{"formula": "LaY2Sc2", "sg": "P4/mbm", "xc": "DFT-PBEsol", "calculated band gap [eV]": 0.0}
{"formula": "Ti2Ru3Ni2Al3(1 1 0) surface", "sg": "P4mm", "case": "8.5 Å film", "xc": "r2SCAN+rVV10", "calculated band gap [eV]": 0.0}
{"formula": "Ti2Fe3Sb2(11-20) surface", "sg": "R3m", "case": "4.2 Å film", "xc": "DFT-PBEsol", "remark": "doubtful: the gap is so narrow that the bands may be crossed or inverted", "calculated band gap [eV]": 0.1}
{"formula": "Mn2Ti3O8", "sg": "C2/m", "xc": "PBEsol+DMFT", "remark": "not the ground state", "calculated band gap [eV]": 3.2}
{"formula": "CsAcSSe", "sg": "R3m", "xc": "DFT-HSE06", "calculated band gap [eV]": 3.6}
{"formula": "SnGe3S2Se2(11-20) surface", "sg": "R3m", "case": "3.9 Å film", "xc": "DFT-PBEsol", "calculated band gap [eV]": 1.0}
{"formula": "IrPd8(0 0 1) surface", "sg": "I4/mmm", "case": "3.9 Å film", "xc": "DFT-PBEsol", "calculated band gap [eV]": 0.0}
{"formula": "CdTe(0 1 0) surface", "sg": "Pbca", "case": "13.8 Å film", "xc": "DFT-PBEsol", "calculated band gap [eV]": 1.4, "expt.": "bulk CdTe (phase not stated): band gap = 1.5 eV (unstressed)"}
{"formula": "ZrNbNO3", "sg": "P21", "xc": "LDA (VWN)", "calculated band gap [eV]": 2.5}
{"formula": "Cs2IrCl4Br2(1 0 1) surface", "sg": "I4/mmm", "case": "11.9 Å film", "xc": "rMS-RPBEl", "calculated band gap [eV]": 0.0}
{"formula": "Pd3AsSe", "sg": "C2/m", "xc": "DFT-HSE06", "calculated band gap [eV]": 0.0}
{"formula": "low-cristobalite BeF2(0 0 1) surface", "case": "5.0 Å film", "xc": "DFT-r2SCAN", "calculated band gap [eV]": 8.1}
{"formula": "Ru3GaAl2(0 1 0) surface", "sg": "Cmmm", "case": "12.6 Å film", "xc": "HSE03", "calculated band gap [eV]": 0.0}
{"formula": "NdTe3", "sg": "Cmcm", "xc": "HLE17", "calculated band gap [eV]": 0.0}
{"formula": "MgCu2Zn4(0001) surface", "sg": "R-3m", "case": "12.4 Å film", "xc": "DFT-HSE06", "calculated band gap [eV]": 0.0}
{"formula": "Y3PdZn3Si2(10-10) surface", "sg": "P-62m", "case": "11.7 Å film", "xc": "HLE17", "calculated band gap [eV]": 0.0}